1. CaTeO4 (calcium tellurate) (Pbcn): hybrid DFT (HSE06) theoretical minimum direct band gap 4.39 eV
2. YMoN3 (C2/c): DFT (r2SCAN) calculated density 5.06 g/cc, decomposition energy (negative if stable) -63 meV/atom, cohesive energy (E_coh) 5.94 eV atom⁻¹
3. Ti3SiN2 (P63/mmc), (10-10) face: DFT (r2SCAN) r²SCAN adsorption energy of O -1.738 eV
4. RbBa2Bi3O9 (P-3m1): DFT (r2SCAN) Wulff shape elongation 1, flatness of the minimum-surface-energy crystal shape 1.09, surface area fraction of the dominant form on the equilibrium crystal shape 17 %, ⟨γ⟩_Wulff 0.78 J/m², formation energy at a particle size of 5 nm -1.672 eV atom⁻¹, sphericity (Wulff construction) 0.96